First-principles data

formula & symmetry & theory & result \\
\hline
CdAl4P4S & R3m & HSE & mass per unit volume 2.941 g/cm³; mean NN distance 2.367 angstrom; lattice constant a 3.899 angstrom; c lattice constant 48.41 angstrom; ⟨d$_{NN}$⟩ (S site, 4-fold coordination) 2.476 angstrom \\
AlFe$_{3}$SiGe & #129 & r²SCAN & mass per unit volume 7.426 g/cm³; mean NN distance 2.391 angstrom; lattice constant a 3.967 angstrom; c lattice constant 8.392 angstrom \\
CuFeTa$_{2}$ & #123 & r²SCAN & mass per unit volume 13.66 g/cm³; mean NN distance 2.659 angstrom; lattice constant a 3.095 angstrom; c lattice constant 6.106 angstrom; ⟨d$_{NN}$⟩ (Ta site, 14-fold coordination) 2.845 angstrom \\
ordered Mg$_{0.5}$Cd$_{0.5}$ & #123 & GGA-PBEsol & mass per unit volume 5.519 g/cm³; mean NN distance 3.012 angstrom; lattice constant a 3.250 angstrom; c lattice constant 3.895 angstrom; closest interatomic contact involving cadmium 3.012 angstrom \\
Hg2Sn2TeSSe2 & Cm & rev-vdW-DF2 & mass per unit volume 7.425 g/cm³; mean NN distance 2.794 angstrom; lattice constant a 14.82 angstrom; length of lattice vector b 4.097 angstrom; c lattice constant 8.209 angstrom; conventional unit cell angle β 120.9 ° \\
CdCu$_{2}$Pd$_{4}$Y & #166 & r²SCAN & mass per unit volume 9.748 g/cm³; mean NN distance 2.705 angstrom; lattice constant a 4.474 angstrom; c lattice constant 22.23 angstrom; ⟨d$_{NN}$⟩ (Cd site, 8-fold coordination) 2.715 angstrom \\
GaAlS$_{2}$Te & #78 & HSE & mass per unit volume 3.690 g/cm³; mean NN distance 2.341 angstrom; lattice constant a 7.124 angstrom; c lattice constant 10.23 angstrom \\
CuGeP$_{2}$ & #8 & r²SCAN & mass per unit volume 4.433 g/cm³; mean NN distance 2.265 angstrom \\